First-principles data

LiHgRhF6 (P-31c) / r2SCAN / average Bader charge of Li: 0.92 e / average Bader charge of Hg: 1.39 e / average Bader charge of Rh: 1.68 e / average Bader charge of F: -0.67 e